{"formula": "CrPtTe₂", "sg": "P3̄m1", "case": "(112̄0) surface plane, 8.4 Å film", "xc": "HSEsol", "computed electronic band gap [eV]": 0.00}
{"formula": "barium tin tetrafluoride (BaSnF₄)", "case": "neutral Ba vacancy in a sheet, 24-atom cell, from the pure elements", "xc": "PBE+D3", "defect formation enthalpy ΔH_f [eV]": 10.68}
{"formula": "rock-salt SrO", "sg": "Fm-3m", "case": "neutral O vacancy, 32-atom cell, O-rich", "xc": "MACE-MPA-0+D3(BJ) (machine-learned potential)", "defect formation enthalpy ΔH_f [eV]": 6.34}
{"formula": "ordered AlP₀.₅As₀.₅", "sg": "R3m", "case": "(112̄0) surface plane, 7.9 Å film", "xc": "vdW-DF-cx", "E_vac − E_VBM [eV]": 5.45}
{"formula": "AgCuPdSn", "sg": "Pmn21", "case": "(100) surface, 4.5 Å film", "xc": "GGA-PBE", "remark": "doubtful: it includes the strain energy of another functional's geometry", "γ_surf [J/m2]": 0.71}
{"formula": "ordered AlSe₀.₅S₀.₅", "sg": "P6̄m2", "case": "neutral Al vacancy (next to 1 Al and 3 Se), 32-atom cell", "xc": "r2SCAN+D3(BJ)", "remark": "doubtful: the moment doesn't fit the electron count, so bands are partly filled on this k-mesh", "total magnetization of the cell [Bohr magnetons]": 0.556, "highest spin magnetic moment among all atomic sites [Bohr magnetons]": 0.024}
{"formula": "Li2TaNbO6", "sg": "R3", "case": "Mo substituting for Ta, 1 in 4", "xc": "rSCAN", "total magnetization of the cell [Bohr magnetons]": 1, "highest spin magnetic moment among all atomic sites [Bohr magnetons]": 0.720}
{"formula": "scandium(III) oxide (Sc₂O₃)", "case": "film with its surfaces parallel to the (0001) planes, about 7 Å thick, with Se for the outermost O", "xc": "HSE03", "remark": "doubtful: this k-mesh is coarse for a metal", "WF [eV]": 4.77}